First-principles data

ruthenium aluminide [Pm-3m], (2 2 -1)-oriented surface, unreconstructed, vicinal to (110), lowest-energy edge termination in PBEsol at midway chemical potentials, whose least coordinated atom is Al with 7 neighbours, with 0.5 more Al atoms per period than the crystal and its terraces would have by LDA on rescaled PBEsol geometries (remark: not checked against measurements) → work function Φ 4.82 eV
(Zn, V) co-doped layered hexagonal AlN with 8.33% Zn and 4.17% V on the cation sites, layers held flat, stress-free, one quasi-random Al42Zn4V2N48 cell by r2SCAN+rVV10 (remark: the same calculation in HSE06 missed its lab check) → computed energy gap (counting any defect levels) 0.61 eV
initially bare CoSi2(111), ending in a Si-Co-Si trilayer, after adsorbing 12.8 H per nm², removal of one surface atom as Co(g), 1.10 nm² cell by r2SCAN+rVV10 (remark: not checked against measurements; an upper bound) → energy required for removal at the least strongly held site found, any ligands being taken from the surface 5.97 eV
zinc-blende SiGe [F-43m], hydrogen in an interstitial position, an ordered alloy, charge -1, C3v symmetry, local vibrational mode: the 3rd highest of 3, mostly of atoms other than the defect's H, 2-fold degenerate by r2SCAN → fraction of the mode's kinetic energy on a Si atom 1.61 Å from the defect's H atom 0.65, largest single-atom fractional contribution to the kinetic energy of the mode among 3 nearby germanium atoms 0.06, modal KE fraction (nearby Ge, 2nd highest value of 3) 0.06, modal KE fraction (nearby Ge, 3rd highest value of 3) 0.06
I⁻ formation from gaseous RuI3 by electron-induced ion-pair dissociation, leaving RuI2⁺ by r2SCAN-D4//ωB97X-D3(BJ) (remark: not checked against measurements; a ground state's spin is unsure) → thermochemical onset at 0 K 7.46 eV
interstitial H2 in a-InGaZnO with In:Ga:Zn = 1:3:2, mean over sites beside voids by r2SCAN (remark: a learned potential made the glass; not checked against measurements) → minimum ΔE‡ for H2 → M–H + OH in one hop (charge state 0) 0.77 eV, lowest single-jump migration energy E_m of H2 (charge 0) 0.95 eV
elementary step HF(ads) + O(ads) → OH(ads) + F(ads) on Mo(110) by optB88-vdW//rev-vdW-DF2 (remark: not checked against measurements) → reaction energy relative to isolated adsorbed species, without coadsorbate interactions -0.62 eV
the gas-phase dissociative ionization e⁻ + MnCl(CO)5 → MnCl(CO)4⁺ + CO + 2 e⁻ by r2SCAN-D4//ωB97X-D3(BJ) (remark: not checked against measurements) → thermochemical onset at 0 K 10.39 eV
bare Ru(0001) surface, (cyclopentadienyl)tris(dimethylamido)hafnium adsorbed on a full inhibitor layer of iodoethane (bound by EtI → C2H4* + I* + ½ H2; 2.5 per nm²), less one molecule per cell,, 1.57 nm² cell by transition-state theory on rev-vdW-DF2//r2SCAN+rVV10 (remark: not checked against measurements; with estimated vibrations) → Arrhenius activation energy of molecular desorption at 250 °C 1.88 eV, log10 k_des (k_des in s⁻¹) for desorption of the intact molecule at 150 °C 1.4, log10 k_des (k_des in s⁻¹) for desorption of the intact molecule at 250 °C 5.7, log10 k_des (k_des in s⁻¹) for desorption of the intact molecule at 350 °C 8.6
W-doped β-Ga2O3 (C2/m, 2.5% of Ga sites substituted, 9.5×10²⁰ cm⁻³), periodic array of neutral dopants, site beside 6 O, at the undoped r2SCAN lattice, no spin-orbit coupling by r2SCAN (remark: the same calculation in HSE06 missed its lab check; dopant states pin the Fermi level, so the carrier count is an estimate) → computed shift in bandgap energy from the undoped to the doped crystal (host-like band edges) 0.108 eV
pair of neutral Ti and Ni atoms in vacuum, lowest electronic state found, relative to the separate atoms by scalar-relativistic r2SCAN (remark: not checked against measurements; r2SCAN's free Ti atom has a configuration that isn't the lowest in CCSD(T)) → pair interaction energy at an interatomic distance of 0.8 Å 171.3 eV, pair interaction energy at an interatomic distance of 0.9 Å 101.6 eV, pair interaction energy at an interatomic distance of 1 Å 59.90 eV, pair interaction energy at an interatomic distance of 1.1 Å 34.31 eV, pair interaction energy at an interatomic distance of 1.2 Å 18.84 eV, pair interaction energy at an interatomic distance of 1.3 Å 9.674 eV
palladium silicide [P-62m], (10-10)-oriented surface, outer planes as cut: Si/Pd/Pd2Si/Pd at depths of 0.0/0.4/1.9/3.4 Å by optB88-vdW//rev-vdW-DF2 (remark: not checked against measurements) → work function Φ 4.82 eV [experiment: Pd2Si (P-62m): work function 5.1 eV (approximate mid-value of reported values)]
Sn-substituted InGaZnO4 (R3m, 25% of the In sublattice, 3.1×10²¹ cm⁻³), crystal with Ga and Zn in separate layers, periodic array of neutral dopants, at the undoped r2SCAN lattice, no spin-orbit coupling by HSE06 on r2SCAN geometries (remark: this method missed its lab check) → electron effective mass from the plasma frequency 0.608 m_e, intraband plasma frequency 2.64 eV
gas-phase dissociation SiMe2Br → SiMe2 + Br by ωB97M-V//ωB97X-D3(BJ) (remark: not checked against measurements) → bond dissociation energy at 0 K 2.93 eV
amorphous-phase Ga2O3, O atom (bonded to 3 Ga; 3.10 Å from the defect) at an O vacancy (charge 0; the missing O was bonded to 3 Ga; nearest metals Ga at 1.5 Å, Ga at 1.7 Å, Ga at 2.2 Å, Ga at 3.3 Å and Ga at 3.5 Å) by r2SCAN (remark: such values missed their lab check; a learned potential made the glass) → C_Q (e²qQ/h) of ¹⁷O 5.79 MHz, η_Q 0.77
the gas-phase dissociative electron attachment e⁻ + SbMe2(iPr) → SbMe2⁻ + iPr by ωB97M-V//ωB97X-D3(BJ) (remark: not checked against measurements) → thermochemical onset at 0 K 1.39 eV
ZnO (P63mc) with B on 6.25% of the Zn sites (2.6×10²¹ cm⁻³), periodic array of neutral dopants, at the undoped r2SCAN lattice, no spin-orbit coupling by r2SCAN (remark: the same calculation in HSE06 missed its lab check) → computed change in E_g on adding as many electrons to the undoped host in jellium -0.057 eV, upward shift of the absorption onset energy (pristine host, same electron density, uniform neutralising background) 1.958 eV, optical effective mass of the undoped host with the same number of electrons added in a jellium background 0.583 m_e, unscreened ħω_p (undoped host, same electron count, jellium background) 2.50 eV
amorphous MoO3 with 4.1 OH per nm² (a model of molybdenum's native oxide), HfCl4 adsorbed on a full inhibitor layer of butanethiol (bound by BuSH + OH* → C4H9S* + H2O; 4.1 per nm²), less one molecule per cell,, 1.46 nm² cell, gas at 10 Pa by transition-state theory on r2SCAN+rVV10 (remark: not checked against measurements; one patch of a glass that a learned potential made; with estimated vibrations) → log₁₀ of the equilibrium fractional surface coverage of the undissociated molecule at 250 °C, reactions excluded -0.9
freestanding ZrO2 membrane with (001) faces and 2 cation layers, derived from the monoclinic P21/c polymorph, bare by r2SCAN+rVV10 (remark: not checked against measurements; it may have no barrier to the lower form; only metastable) → cation layer 1–2 spacing (surface layer = 1, avg. of both sides) 2.629 Å
wurtzite AlN(0001) film sandwiched between two Cu(111) electrodes under short-circuit boundary conditions, 8 cation planes thick, fcc Cu strained to fit the film, abrupt single-domain model, planes counted from the interface that the polarization points away from by r2SCAN+rVV10 (remark: not checked against measurements) → Fermi-level density of states of cation layer 7 0.0050 per eV per cation, Fermi-level density of states of cation layer 8 0.018 per eV per cation
the aqueous conversion of [Ru(C4H3O6)(H2O)3] (octahedral, doublet, ligand bound by 1 alcohol O and 2 carboxyl O, protonated at alcohol O) to [Ru(C4H3O6)(H2O)4] (octahedral, doublet, ligand bound by 1 alcohol O and 1 carboxyl O, protonated at alcohol O), balanced by liquid water; ligand, in any protonation state: L-tartrate by ωB97M-V/SMD//B3LYP-D4 with no outer waters (remark: not checked against measurements) → standard free energy change ΔG° at 25 °C 32.1 kJ/mol
amorphous In-Ga-Zn oxide (In:Ga:Zn = 5:1:6), Zn atom (bonded to 4 O; 3.57 Å from the defect) at an O vacancy holding one H (charge -1; as H on metal; the missing O was bonded to 1 In, 1 Ga and 2 Zn; nearest metals Zn at 1.9 Å, Ga at 1.9 Å, In at 2.2 Å, Zn at 2.3 Å and Zn at 3.4 Å) by HSE06 on r2SCAN geometries (remark: such values missed their lab check; a learned potential made the glass; it may ionize in a larger cell; metals trap two of the electrons, and in HSE06 such forms are almost never as stable as charge +1) → C_Q(⁶⁷Zn) 20.9 MHz
gas-phase dissociative ionization e⁻ + MoO(OEt) → Mo(OEt) + O⁺ + 2 e⁻ by ωB97M-V//ωB97X-D3(BJ) (remark: not checked against measurements) → thermochemical onset at 0 K 20.41 eV
a-Si3N4 with 4.3 NH2/nm² and 4.3 NH/nm², RuO4 adsorbed on a full inhibitor layer of butyltrihydroxysilane (bound by Si(nBu)(OH)3 + NH2* → SiC4H11O3* + NH3; 3.4 per nm²), less one molecule per cell,, 1.16 nm² cell, gas at 10 Pa by transition-state theory on optB88-vdW//r2SCAN+rVV10 (remark: not checked against measurements; one patch of a glass that a learned potential made; the reference layer relaxed to a lower form; the slab has a lower form; with estimated vibrations) → log₁₀ of the equilibrium fractional surface coverage of the undissociated molecule at 250 °C, reactions excluded -3.1
C_O point defect in suspended monolayer SnO by HSE06 (remark: such sites, shapes and spins missed their lab check) → M_tot (spin only, q = +2) 0.0 μ_B, nearest-neighbour C–O distance in charge state +2 1.25 Å, Bader partial charge on the C atom, cell charge +2 0.20 e, M_tot (spin only, q = +1) 1 μ_B, nearest-neighbour C–O distance in charge state +1 1.34 Å, Bader partial charge on the C atom, cell charge +1 -0.28 e
amorphous Ta2O5 with 4.7 OH/nm², bis(cyclopentadienyl)ruthenium adsorbed, 1.27 nm² cell by transition-state theory on ωB97M-V//r2SCAN+rVV10 (remark: not checked against measurements; one patch of a glass that a learned potential made; the slab has a lower form) → Arrhenius activation energy of molecular desorption at 250 °C 1.08 eV, log10 k_des (k_des in s⁻¹) for desorption of the intact molecule at 150 °C 3.9, log10 k_des (k_des in s⁻¹) for desorption of the intact molecule at 250 °C 6.3, log10 k_des (k_des in s⁻¹) for desorption of the intact molecule at 350 °C 8.0, log10 k_des (k_des in s⁻¹) for desorption of the intact molecule at 450 °C 9.2
O at the coincidence interface of Cu(111) with O-terminated α-Al2O3(0001), one solute atom per 0.72 nm², matched at 13:4 surface cells, rotated by 13.9°, Al2O3 strained by -4.2% and -4.2% by RPBE (remark: not checked against measurements; an idealized interface, with no sites tried inside the Al2O3; the host has moments that may be an artifact) → minimum segregation energy over all sites, relative to an interstitial site in bulk Cu (negative if bound) -1.02 eV
gas-phase reaction BCl2(NHiPr) → BCl2(NH2) + propene by transition-state theory on CCSD(T)//PBE0-D3(BJ) (remark: not checked against measurements) → log10[k∞(200 °C)/s⁻¹] -23.0, log10[k∞(300 °C)/s⁻¹] -16.5, log10[k∞(400 °C)/s⁻¹] -12.0
monoclinic (P21/c) Hf0.5Zr0.5O2 with uncompensated vacancies on 3.12% of the O sites, clamped to the polar phase's (001) plane at 0% biaxial strain, in its own lowest orientation, one quasi-random Hf16Zr16O62 cell by LDA (remark: not checked against measurements) → ⟨ε^S⟩, static relative permittivity 18.9, static permittivity normal to the film at fixed strain, with its long axis along the film's normal and its twofold axis in the film's plane 15.6, ε_∞ (mean) 5.72, smallest principal value of ε_r^S (static) 15.5, intermediate principal low-frequency dielectric constant at constant strain, ionic plus electronic 19.7, highest principal component of the static clamped-strain permittivity 21.5
additional ruthenium atom in the amorphous Hf2Si2O5N2 matrix, Fermi level at mid-gap by PBEsol on r2SCAN geometries (remark: not checked against measurements; a learned potential made the glass) → lowest-energy charge state 0.00 e
single Ru adatom on a pseudomorphic Ru bilayer on the Ir(111) surface by r2SCAN+rVV10 (remark: this method missed its lab check on metal adatoms; the added element's arrangement is assumed) → ΔE_ads from the free atom (negative = exothermic) -5.458 eV
AlPt [P213], freestanding 0.56-nm-thick (111)-oriented thin film, 8 atomic layers, unlike faces with the top one Pt-terminated and cut 0.87 Å above the next Al layer, 300 K, current along [1-21] by RPBE on rescaled r2SCAN geometries (remark: not checked against measurements) → ballistic Landauer conductance per width 3.33 G₀/nm, area-specific ballistic conductance G_bal/A 0.453 ×10¹⁵ S/m², (G_bal/A)/(G_bal/A)_bulk 1.96, (σ/τ)/(σ/τ)_bulk at equal constant τ 1.56